First-principles data

When a CsCl-type HoMg(100) contact on orthorhombic GeAsSe(001) is calculated with r2SCAN+rVV10 with HSE06 band edges (remark: this method failed a lab check: a barrier's change between two metals on one substrate; 4f levels left out), the E_c − E_F at the interface is 1.53 eV and the E_F − E_v at the interface is 0.75 eV. When a cubic ZrRh₃(100) contact on trigonal SrZn₂P₂(101̄1) is calculated with r2SCAN+rVV10 with HSE06 band edges (remark: this method failed a lab check: a barrier's change between two metals on one substrate), the E_c − E_F at the interface is 0.53 eV and the E_F − E_v at the interface is 0.92 eV. We ran r2SCAN+rVV10 with HSE06 band edges on an orthorhombic Ti₉Se₂(010) contact on cubic SrN₂O₆(100) (remark: this method failed a lab check: a barrier's change between two metals on one substrate) and found that its E_c − E_F at the interface is 0.77 eV and its E_F − E_v at the interface is 5.01 eV. When Fd-3m YRh2(100) on P21 HfZrO4(001) [ferroelectric hafnia (100)] is calculated with r2SCAN+rVV10 with HSE06 band edges (remark: this method failed a lab check: a barrier's change between two metals on one substrate), the E_c − E_F at the interface is 1.56 eV and the E_F − E_v at the interface is 4.16 eV. We ran r2SCAN with hybrid band edges on the a-Ga₀.₉Mg₀.₁O₁.₄₅/Ge interface (remark: a learned potential made the glass; this method failed its lab check) and found that its CBM of Ga₀.₉Mg₀.₁O₁.₄₅ relative to Ge is 0.499 eV and its VBM of Ge relative to Ga₀.₉Mg₀.₁O₁.₄₅ is 3.71 eV. We ran r2SCAN with HSE06 band edges on a Re₃B contact to H-terminated diamond(001) (remark: this method failed its lab check) and found that its E_c − E_F at the interface is 4.92 eV and its E_F − E_v at the interface is 0.38 eV. When a tetragonal CuAl₂(101) contact on hexagonal ZnS(101̄0) [4H polytype] is calculated with r2SCAN+rVV10 with HSE06 band edges (remark: this method failed a lab check: a barrier's change between two metals on one substrate), the E_c − E_F at the interface is 1.49 eV and the E_F − E_v at the interface is 1.95 eV. We ran r2SCAN with HSE06 band edges on CaSi2 on AlGaN2(0001) (remark: this method failed its lab check) and found that its E_c − E_F at the interface is 1.45 eV and its E_F − E_v at the interface is 2.73 eV. We ran r2SCAN with HSE06 band edges on a Ni₂B contact to InAlAs₂(110) (remark: this method failed its lab check) and found that its E_c − E_F at the interface is 0.48 eV and its E_F − E_v at the interface is 0.88 eV. We ran r2SCAN+rVV10 with HSE06 band edges on the bixbyite-type In₂O₃(110)–Ga(010) interface and found that its E_c − E_F at the interface is -0.36 eV. We ran r2SCAN with HSE06 band edges on an Ir₂Si contact to Si(001), with segregated Ga (remark: this method failed its lab check) and found that its E_c − E_F at the interface is 0.65 eV and its E_F − E_v at the interface is 0.47 eV. We ran r2SCAN with hybrid band edges on the a-Ta₀.₇Hf₀.₃O₂.₃₅/GaN interface (remark: a learned potential made the glass; this method failed a lab check: barrier for electrons) and found that its CBM of Ta₀.₇Hf₀.₃O₂.₃₅ relative to GaN is 1.418 eV. When a H-phase Ti₂AlN(0001) contact on cuprite Cu₂O(111) is calculated with r2SCAN+rVV10 with HSE06 band edges (remark: this method failed a lab check: a barrier's change between two metals on one substrate), the E_c − E_F at the interface is 0.68 eV and the E_F − E_v at the interface is 1.27 eV. When a cubic Ta₃Al₂C(110) contact on cubic ZnSe(110) is calculated with r2SCAN+rVV10 with HSE06 band edges (remark: this method failed a lab check: a barrier's change between two metals on one substrate), the E_c − E_F at the interface is 0.57 eV and the E_F − E_v at the interface is 1.77 eV. When a Rh₂P contact to 3C-SiC(001) is calculated with r2SCAN with HSE06 band edges (remark: this method failed its lab check), the E_c − E_F at the interface is 0.94 eV and the E_F − E_v at the interface is 1.28 eV. When a hexagonal Ti(0001) contact on orthorhombic perovskite YScO₃(100) is calculated with r2SCAN+rVV10 with HSE06 band edges (remark: this method failed a lab check: a barrier's change between two metals on one substrate), the E_c − E_F at the interface is 1.54 eV and the E_F − E_v at the interface is 4.76 eV.